* Y5Si3 in P63/mcm, Rh substituting for Si, 1 in 12: r2SCAN+SOC (remark: doubtful: it includes the strain energy of another functional's geometry) substitution energy 0.69 eV
* Hf2In5 in P4/mbm, (100) surface, 5.1 Å film: r2SCAN+SOC work function 4.27 eV